Calculated properties

Experiment gives bulk AlN (phase not stated) a band gap of 5.9 eV (298 K, listed as indirect).
Task: estimate the r2SCAN meta-GGA result for the (110) surface of AlN (Fm-3m) (10.0 Å film).
Answer: computed band-gap energy 1.53 eV

Task: estimate the GGA-PBE result for the (010) surface of GaAl2As2Sb (Cm) (6.3 Å film).
Answer: mean nearest-neighbour (NN) spacing 2.510 Å, slab thickness between the outermost nuclei 4.852 Å and shortest interatomic distance d_min 2.452 Å

Q: What does r2SCAN meta-GGA give for an iron substitutional on cobalt (site 2 of 2) in Co2LiO4 (P2/m) (25% Fe-doped)?
A: The D(E) averaged from about 0.4 eV below to about 0.4 eV above E_F is 0.333 states/eV per atom, the spin polarization around the Fermi energy is -56.52 %, the total magnetic moment per cell is 2.995 μ_B and the largest single-site spin moment (m_max) is 2.292 μ_B.

Q: What does r2SCAN meta-GGA give for a bismuth substitutional on tellurium (next to 2 Mn and 2 Zn) in MnTe3Zn2 (Cm) (1 out of 18)?
A: The total magnetic moment per cell is 1 μ_B and the largest single-site spin moment (m_max) is 4.351 μ_B.

Q: What does r2SCAN meta-GGA give for the (11-20) surface plane of ordered PbTe0.5S0.5 (R-3m) (d_slab = 8.7 Å)?
A: The electron affinity χ is 3.40 eV.

Task: estimate the GGA-PBE result for a sheet of ZrTe2 (P-3m1) (3 layers).
Answer: D(E) averaged from about 0.2 eV below to about 0.2 eV above E_F 0.318 states/eV per atom

Q: What does vdW-DF give for a 2D sheet of orthorhombic silver(II) fluoride (number of layers: 2)?
A: The D(E) averaged from about 0.2 eV below to about 0.2 eV above E_F is 0.703 states/eV per atom.

Q: What does GGA-PBE give for the (100) surface of WRuO4 (P-421m) (9.5 Å film) (remark: doubtful: the gap is so narrow that the bands may be crossed or inverted)?
A: The computed band-gap energy is 0.06 eV.

Q: What does GGA-PBEsol give for the (001) surface plane of Ni3Sb2Sn2 (C2/m) (d_slab = 5.0 Å) (remark: doubtful: it includes the strain energy of another functional's geometry)?
A: The E_surf is 0.58 J m⁻².

Task: estimate the GGA-PBEsol result for Cl2CsI2K3 (I4/mmm).
Answer: Θ_D (elastic) 144.9 K

Q: What does r2SCAN meta-GGA give for the (100) surface plane of Co3O6Pd2Pt (C2/m) (d_slab = 14.7 Å) (remark: doubtful: it includes the strain energy of another functional's geometry)?
A: The E_surf is 1.98 J m⁻².

Q: What does r2SCAN+D3(BJ) give for the neutral tantalum vacancy in MoS3TaTe (P3m1) (supercell of 24 atoms)?
A: The mean outward relaxation of the nearest neighbours around the defect is 0.063 Å and the maximum atomic displacement in the host lattice is 0.089 Å.